First-principles data

orthorhombic HfO2 in Pca2_1, Mg_Hf-La_Hf, charge 0, spin 1/2, about C1 symmetry, nucleus: Hf with 7 O at 2.03 to 2.26 Å, 2.11 Å from the atom with the most spin
functional: PBEsol on HSE06 geometries
remark: the electron may be partly the host's own
net spin on the atom (in its Voronoi cell): -0.013 electrons

α-cristobalite SiO2(101) with 4.9 single silanols per nm², band of the O-H stretch of hydrogen-bonded OH bonded to Si (one mode per cell) at the reacting site after the step Zn-O-H* + Hf(NMe2)4 → Zn-O-Hf(NMe2)3* + HNMe2 (earlier: ZnMe2 binds at O-H and loses Me as CH4, then H2O replaces the grafted group's Me with OH, releasing CH4), 1.6 nm² cell
functional: DFT-PBEsol
remark: such values missed their lab check in r2SCAN+rVV10; the product may have lower forms
harmonic wavenumber: 2504 cm-1